Computed values

With SevenNet-l3i5 (machine-learned potential), we obtain for Co2MgAl (I4/mmm) a compression modulus of 148 GPa.
Calculations on BaSrMg₄Ti₄O₁₄ (Cm) with SevenNet-l3i5 (machine-learned potential) yield a compression modulus of 118 GPa.
Calculations on Ag2FeSnSe2S2 (Pc) with PET-OMat-S (machine-learned potential) (remark: not the ground state) yield a compression modulus of 49 GPa.
Calculations on FeCo₃Ge (Cmcm) with PBEsol yield a compression modulus of 219 GPa.
Calculations on ordered Ta₁.₅Nb₀.₅Ru (Amm2) with PBEsol yield a compression modulus of 248 GPa.
Calculations on ordered Hf₀.₅Zr₀.₅Ag (P4mm) with PBEsol yield a compression modulus of 127 GPa.
Calculations on Cs2InBr3Cl2 (Cm) with PBEsol yield a compression modulus of 9 GPa.
Calculations on FeCoNi₆ (Fm-3m) with MACE-MPA-0 (machine-learned potential) yield a compression modulus of 216 GPa.
With PET-OMAD-S (machine-learned potential), we obtain for Al4InGaN2As4 (Cm) a compression modulus of 78 GPa.
With Stillinger-Weber (force field), we obtain for Cd₅HgTe₆ (C2) a compression modulus of 43 GPa.
With PBEsol, we obtain for La3IrPt (C2/m) a compression modulus of 58 GPa.
With PBEsol, we obtain for BaAg5Zn2 (Immm) a compression modulus of 67 GPa.
With rVV10, we obtain for ordered AgBr₀.₅Cl₁.₅ (Pm) a compression modulus of 26 GPa.
Calculations on hafnium monosilicide (HfSi) (Fm-3m) with AM05 yield a compression modulus of 129 GPa.
With MACE-MPA-0 (machine-learned potential), we obtain for Ir2PtNiAl4 (P4mm) a compression modulus of 219 GPa.
With rVV10, we obtain for AuAsTe (Pca2₁) a compression modulus of 39 GPa.
With PET-OMat-S (machine-learned potential), we obtain for MoCo₃Si₂Ge₂ (P1) a compression modulus of 163 GPa.
With PET-MAD-S 1.6 (machine-learned potential), we obtain for ZrNbTaAu₂ (Cmcm) a compression modulus of 141 GPa.
Calculations on Hf₃Zr₂CN₄ (I4mm) with r2SCAN yield a compression modulus of 266 GPa.
Calculations on Zr8In4AlGa3 (I4/mmm) with PET-MAD-S 1.6 (machine-learned potential) yield a compression modulus of 93 GPa.
With EAM (force field), we obtain for TiPdAu₂ (Pmmn) a compression modulus of 148 GPa.
With r2SCAN, we obtain for SrAgAuSiTe₃Se (P1) a compression modulus of 16 GPa.
With PBEsol, we obtain for V₃P (I-4) a compression modulus of 220 GPa.
With r2SCAN+D3(BJ), we obtain for In₂Ga₂SSe₃ (Pm) a compression modulus of 28 GPa.